Simulation summary

the product complex for the gas-phase abstraction reaction WF₆ + CH₃ → WF₅ + CH₃F (spin-1/2 state) was studied in ωB97X-D3(BJ), where its scissile W–F bond distance equals 2.25 Å, its W–F Mayer BO (bond cleaved in the reaction) equals 0.24, its separation of the carbon and fluorine atoms between which the reaction forms a bond equals 1.44 Å and its Mayer bond order of the C–F bond formed in the reaction equals 0.73.
Within r2SCAN+rVV10, the etch step (*O)2SiF2 + HF(g) + HF(g) → (*O)SiF3 + *OH + HF(g) (HF breaking the Si-O back bond, with a second HF as the proton's relay) on a-SiO₂ with 4.1 F atoms/nm² (at the silicon atom that originally has 1.56 and 1.58 Å Si-F bonds and 1.60 and 1.61 Å Si-O bonds, losing the 1.61 Å bond, 1.45 nm² per cell) (remark: this method missed its lab check on barriers; a lower adsorbed state, with the proton already passed, may exist; one patch of a glass that a learned potential made; one site of one small amorphous model; the surface is metastable, as it has a lower form) is found to have an Ea (from the adsorbed state) of 0.74 eV and an effective barrier (largest energy rise from an earlier to a later state along the pathway, including desorption) of 0.74 eV.
An O atom (bonded to 1 H at 0.97 Å, 1 Zn at 2.21 Å and 2 In at 2.25 to 2.27 Å; bonded to the added H; 1.8 Å into the amorphous InGaZnO4 from the interface) at an O vacancy with added H (charge +2; spin moment 1 μB; 1.4 Å into the amorphous InGaZnO4 from the interface) in a stack of bilayer of a-SiO₂ on top of a-InGaZnO₄ was studied in HSE06 ΔSCF (remark: atoms' shifts narrowly missed their lab check; one small model of the interface; the mean of any spin-split line; includes a wider rearrangement of the stack; atoms move off their sites; the passivant doesn't stay bonded at the defect), where its O 1s BE shift vs. the same atom without the defect equals 2.30 eV.
A Zn atom (bonded to 4 O; 3.11 Å from the defect) at interstitial H (charge -1; as H on metal; nearest metals Zn at 1.6 Å, In at 2.1 Å, In at 2.3 Å, Zn at 2.6 Å and Zn at 3.1 Å) in amorphous indium-zinc oxide (1:1 In:Zn) was studied in HSE06 on r2SCAN geometries (remark: such values missed their lab check; a learned potential made the glass; usually not the lowest form at this charge; includes a lasting rearrangement of the glass), where its ⁶⁷Zn C_Q equals -26.1 MHz.
the gas-phase dissociative electron attachment e⁻ + SnBr4 → SnBr3⁻ + Br was studied in r2SCAN-D4//ωB97X-D3(BJ) (remark: not checked against measurements), where its thermochemical reaction threshold ΔE(0 K) equals -1.01 eV.
the gas-phase reaction Co(CO)2(NO)(PMe3) → Co(CO)(NO)(PMe3) + CO was studied in PBE0-D3(BJ), where its length of the Co-C bond to the dissociating ligand before dissociation equals 1.775 Å, its total Wiberg-Mayer bond order to the leaving ligand equals 0.74, its k_rel (relaxed force constant) of the bond undergoing dissociation equals 263 N/m, its Bader fragment charge of the leaving ligand before dissociation equals -0.22 e and its bond snapping energy (electronic, unrelaxed fragments) equals 192 kJ mol⁻¹.
Within vdW-DF2, C6H5NH2 adsorbed on bare Ir(111) (molecular adsorption, coverage 0.98 nm⁻²) is found to have a d_min(C_ads-Ir_surf) of 2.24 Å.
O on the C site paired with P on the Si site in 4H-SiC (P6₃mc, #186) (4H polytype, charge +2, spin 1/2, on the hexagonal site of C and the quasi-cubic site of Si, about Cs symmetry, nucleus: C with 4 Si at 1.88 to 1.89 Å, 4.58 Å from the atom with the most spin) was studied in HSE06, where its A(¹³C) principal value (smallest in magnitude) equals 9.88 MHz, its principal ¹³C hyperfine coupling constant of intermediate magnitude equals 10.0 MHz, its largest-magnitude principal component of the carbon-13 HFC tensor equals 16.1 MHz and its core-polarization contribution to the ¹³C isotropic hyperfine coupling constant equals -1.96 MHz.